[DFT (PBEsol)] Cs2CdS2 in Ibam, +1.6% biaxial strain in the (010) plane: strain energy = 2.101 meV/atom, half-trace of the in-plane stress tensor (compression negative) = 0.609 GPa
[DFT (r2SCAN)] LiVCoAl in F-43m, +2.4% biaxial strain in the (001) plane, other dimensions held: strain energy = 14.21 meV/atom, half-trace of the in-plane stress tensor (compression negative) = 7.664 GPa
[DFT (PBEsol)] ordered ZnSn0.5Si0.5N2 in I-4, +2% biaxial strain in the (001) plane, other dimensions held: strain energy = 10.57 meV/atom, half-trace of the in-plane stress tensor (compression negative) = 6.924 GPa
[PET-OMat-S+D3(BJ) (machine-learned potential)] rhombohedral WS2, +4.5% biaxial strain in the (0001) plane: strain energy = 56.05 meV/atom, half-trace of the in-plane stress tensor (compression negative) = 10.91 GPa
[optB88-vdW] ordered Ba0.25Sr0.75O in Pm-3m, +2% biaxial strain in the (001) plane, other dimensions held: strain energy = 8.943 meV/atom, half-trace of the in-plane stress tensor (compression negative) = 3.677 GPa
[GFN1-xTB (tight binding)] gamma-Si3N4, +0.8% uniaxial strain along [001]: strain energy = 0.716 meV/atom, stress along the uniaxial loading direction (positive for tension) = 3.173 GPa
[r2SCAN+SOC] ordered In0.25Al0.75Sb0.25As0.75 in P3m1, +3% biaxial strain in the (10-10) plane: strain energy = 18.70 meV/atom, half-trace of the in-plane stress tensor (compression negative) = 3.734 GPa
[PET-OMat-S (machine-learned potential)] Sc3In3GaN7 in R3m, -1% biaxial strain in the (0001) plane: strain energy = 3.191 meV/atom, half-trace of the in-plane stress tensor (compression negative) = -4.354 GPa